Calculated properties

DFT (r2SCAN) gives B on Si's site next to Y on Hf's site in HfSiO4 (space group I41/amd) (charge 0, Cs symmetry, local vibrational mode: the highest of 3) (remark: its lab check passed, but had no case like this) an isotope shift of the harmonic wavenumber (¹⁰B in place of ¹¹B at the defect's B) of 37.8 cm-1. DFT (r2SCAN) predicts that C on S's site next to C on S's site in 2H-MoS2 (space group P63/mmc) (2H polytype, at the measured lattice, charge -2, D3h symmetry, local vibrational mode: the 3rd highest of 4, shared by the defect's C and C, 2-fold degenerate) has an isotope shift of the harmonic wavenumber (¹³C in place of ¹²C at both of the defect's C) of -26.5 cm-1. DFT (r2SCAN) gives the (N_O–N_O) defect complex in hexagonal La2O3 (charge +3, at a 4-fold site of O, C2h symmetry, local vibrational mode: the only one, mainly a stretch of N-N) (remark: its lab check passed, but had no case like this) an isotope shift of the harmonic wavenumber (¹⁵N in place of ¹⁴N at both of the defect's N) of -63.7 cm-1. DFT (r2SCAN) gives the (Mg_Hf–C_O) defect complex in HfZrO4 (space group Pc) (polar orthorhombic phase, Hf and Zr in alternate (001) planes, charge -2, at a 3-fold site of O, C1 symmetry, local vibrational mode: the only one, mainly a stretch of O-C) (remark: its lab check passed, but had no case like this) an isotope shift of the harmonic wavenumber (¹³C in place of ¹²C at the defect's C) of -21.7 cm-1 and an isotope shift of the harmonic wavenumber (¹⁸O in place of ¹⁶O at an O 1.52 Å from the defect's C) of -11.1 cm-1. DFT (r2SCAN) gives Si on Ga's site next to Si on Ga's site in zinc-blende GaP (space group F-43m) (charge 0, Cs symmetry, local vibrational mode: the 2nd highest of 6) (remark: the structure may be metastable in r2SCAN) an isotope shift of the harmonic wavenumber (³⁰Si in place of ²⁸Si at both of the defect's Si) of -9.1 cm-1. DFT (r2SCAN) predicts that the (H_i–N_P) defect complex in zinc-blende InP (charge +1, C3v symmetry, local vibrational mode: the 2nd highest of 4, a bend or wag of H across its bond to N, 2-fold degenerate) has an isotope shift of the harmonic wavenumber (D in place of the defect's H) of -203.8 cm-1, a harmonic H/D wavenumber ratio (D in place of the defect's H) of 1.340 and an isotope shift of the harmonic wavenumber (¹⁵N in place of ¹⁴N at the defect's N) of -2.1 cm-1. DFT (r2SCAN) predicts that the (B_Ga–As_Ga) defect complex in cubic GaAs (charge +2, Cs symmetry, local vibrational mode: the 3rd highest of 3) has an isotope shift of the harmonic wavenumber (¹⁰B in place of ¹¹B at the defect's B) of 20.3 cm-1. DFT (r2SCAN) gives C on O's site next to N on O's site in monoclinic ZrO2 (space group P21/c) (charge +2, at a 3-fold site of O, C1 symmetry, local vibrational mode: the only one, mainly a stretch of N-C) (remark: its lab check passed, but had no case like this) an isotope shift of the harmonic wavenumber (¹⁵N in place of ¹⁴N at the defect's N) of -26.6 cm-1 and an isotope shift of the harmonic wavenumber (¹³C in place of ¹²C at the defect's C) of -36.8 cm-1. DFT (r2SCAN) predicts that the (H_i–C_N) defect complex in wurtzite AlN (space group P63mc) (charge +4, C1 symmetry, local vibrational mode: the highest of 4, mainly a stretch of C-H) (remark: the structure may be metastable in r2SCAN) has an isotope shift of the harmonic wavenumber (D in place of the defect's H) of -847.0 cm-1, a harmonic H/D wavenumber ratio (D in place of the defect's H) of 1.363 and an isotope shift of the harmonic wavenumber (¹³C in place of ¹²C at the defect's C) of -8.8 cm-1. DFT (r2SCAN) gives the (N_O–C_O) defect complex in sapphire (Al2O3) (charge 0, C1 symmetry, local vibrational mode: the only one) (remark: its lab check passed, but had no case like this) an isotope shift of the harmonic wavenumber (¹³C in place of ¹²C at the defect's C) of -22.1 cm-1 and an isotope shift of the harmonic wavenumber (¹⁵N in place of ¹⁴N at the defect's N) of -3.5 cm-1. DFT (r2SCAN) predicts that the (H_i–V_Ge) defect complex in hexagonal GeO2 (charge 0, C1 symmetry, local vibrational mode: the 4th highest of 4, mostly of atoms other than the defect's H and O, in a phonon gap) (remark: its lab check passed, but had no case like this) has an isotope shift of the harmonic wavenumber (¹⁸O in place of ¹⁶O at the defect's O) of -0.6 cm-1. DFT (r2SCAN) predicts that Al on Y's site next to N on O's site in cubic Y2O3 (space group Ia-3) (charge +3, C1 symmetry, local vibrational mode: the 2nd highest of 6) (remark: its lab check passed, but had no case like this) has an isotope shift of the harmonic wavenumber (¹⁸O in place of ¹⁶O at an O 1.76 Å from the defect's Al) of -15.9 cm-1. DFT (r2SCAN) gives the (Si_In–Si_In) defect complex in bixbyite In2O3 (charge +2, C1 symmetry, local vibrational mode: the 4th highest of 8 found about its light atoms) (remark: its lab check passed, but had no case like this; further local modes may be missing) an isotope shift of the harmonic wavenumber (³⁰Si in place of ²⁸Si at both of the defect's Si) of -8.1 cm-1 and an isotope shift of the harmonic wavenumber (¹⁸O in place of ¹⁶O at an O 1.69 Å from the defect's Si) of -17.7 cm-1. DFT (r2SCAN) gives the (H_i–K_Sn) defect complex in alpha-SnO (space group P4/nmm) (charge 0, C1 but nearly Cs symmetry, local vibrational mode: the highest of 3, mainly a stretch of O-H) (remark: the structure may be metastable in r2SCAN) an isotope shift of the harmonic wavenumber (D in place of the defect's H) of -919.0 cm-1, a harmonic H/D wavenumber ratio (D in place of the defect's H) of 1.372 and an isotope shift of the harmonic wavenumber (¹⁸O in place of ¹⁶O at an O 0.98 Å from the defect's H) of -11.5 cm-1. DFT (r2SCAN) gives the (La_Hf–C_O) defect complex in monoclinic HfO2 (space group P21/c) (charge +3, at a 3-fold site of O, C1 symmetry, local vibrational mode: the 2nd highest of 3, mainly a stretch of O-C) (remark: its lab check passed, but had no case like this) an isotope shift of the harmonic wavenumber (¹³C in place of ¹²C at the defect's C) of -31.0 cm-1 and an isotope shift of the harmonic wavenumber (¹⁸O in place of ¹⁶O at an O 1.32 Å from the defect's C) of -18.6 cm-1. DFT (r2SCAN) gives the (Si_Al–Si_Al) defect complex in zinc-blende AlAs (space group F-43m) (charge 0, Cs symmetry, local vibrational mode: the 5th highest of 6 found about its light atoms, mostly of atoms other than the defect's Si and Si, in a phonon gap) (remark: its lab check passed, but had no case like this; the defect has a further local mode, which wasn't calculated) an isotope shift of the harmonic wavenumber (³⁰Si in place of ²⁸Si at both of the defect's Si) of -0.3 cm-1.